Calculated properties

* O vacancy at the 180° domain wall on (010) in polar orthorhombic (Pca2₁) HfO₂, with the tetragonal pattern reversed and the polar layers in register, which is locally Pbca, at +1% biaxial strain across the polar axis, charge +2, defect at (0.25, 0.75, 0.25) of the non-polar parent's cell, 3-fold O site, one defect per 53 Å² of wall, wall moving with oxygen crossing the cation plane: PBEsol on r²SCAN+rVV10 geometries (remark: not checked against measurements) barrier for the same area of wall without the defect 0.836 eV